Calculated properties

With r2SCAN with spin–orbit coupling, we obtain for holes in hexagonal GeSb4Te7 [P-3m1] (remark: The undoped crystal's own electrons and holes change the coefficient by 10 μV/K or more up to 10¹⁸ per cm³ at 300 K, up to 10¹⁹ at 600 K and up to 10²⁰ at 900 K, and the second set's often at heavier doping and lower temperature too. Those values hang on the gap, and on giving electrons and holes the same relaxation time. r2SCAN usually makes a gap too narrow. HSE06 gives these bands a gap of 0.10 eV) a Seebeck coefficient at 600 K (doping 1e+18 per cm³) of 80 μV/K and a Seebeck coefficient at 600 K (doping 1e+21 per cm³) of 38 μV/K. With HSE06 hybrid DFT, we obtain for a F-on-Bi antisite defect in Bi3Ca5F [No. 140] (Wyck. 8h, x/a = 0.34, y/b = 0.84, z/c = 0) (remark: further charges may be stable) a transition level above valence band (+2/0) of 0.29 eV and a transition level below conduction band (+2/0) of 0.14 eV. With r2SCAN meta-GGA, we obtain for the 197Au Mössbauer parameters of ZnAuPtNb [No. 99] a quadrupole splitting (Au) of -0.02 mm/s, a field gradient Vzz (Au) of -0.165 ×10²¹ V/m² and a field gradient's asymmetry (Au) of 0.00. With r2SCAN with spin–orbit coupling, we obtain for electrons in SrSb2F12 [P-1] a Seebeck coefficient at 300 K (doping 1e+21 per cm³) of -25 μV/K.